Simulation summary

crystal	symmetry	system	method	remark	e²qQ/h of ²⁷Al [MHz]
wurtzite aluminum nitride	P6₃mc, no. 186	Be-for-Al substitution neighboring a N-site vacancy, charge -1, spin 1/2, about Cs symmetry, nucleus: Al with 4 N at 1.86 to 1.91 Å, 5.86 Å from the atom with the most spin, mean of 2 alike	r2SCAN on HSE06 geometries	the sign means little, as η is near 1	2.76